Computed values

[DFT (r2SCAN)] hexagonal Rh3ThB (P63/mmc, no. 194): magnetic moment per atom = 0.00 μ_B/atom
[r²SCAN+rVV10] tetragonal HfSI (P42/mmc, no. 131): D_calc = 7.19 g/cm3, signed distance to the hull of all other phases (positive above) = 29 meV atom⁻¹, E_coh = 5.17 eV atom⁻¹, N(E_F) = 0.40 per eV per atom